Simulation summary

YVFe11 (Imm2), (010) surface by r²SCAN => surface energy 2.26 J/m2
Fe5CoAl6 (P2/m) by r²SCAN => shear modulus 76 GPa, Young's modulus 187 GPa